4H-silicon carbide, point defect Ti_C, 4H polytype, C(h) site, +1 charge state, 1 unpaired electron, off-site Ti akin to an interstitial adjacent to a vacancy by HSE (remark: from a small supercell, whose images affect the defect strongly) → Ti···C contact distance for the 3rd to 4th closest of the C atoms adjacent to Ti or to its site before relaxation 2.42 Å, k_stretch(Ti–C) for the 3rd–4th closest C to Ti among those adjacent to it or to its initial site 2.2 eV/Å², interatomic distance between Ti and the 4th through 5th closest of the silicon atoms adjacent to it or to its unrelaxed position 2.46 Å, Ti–Si bond-stretching force constant (4th to 5th closest Si atoms among the neighbours of Ti and of its original site) 7.2 eV/Å², Ti–Si distance (6th nearest Si among the neighbors of Ti and of its original site) 3.09 Å, stretching constant k(Ti–Si) for the 6th nearest Si among atoms neighboring Ti or its starting site -1.0 eV/Å²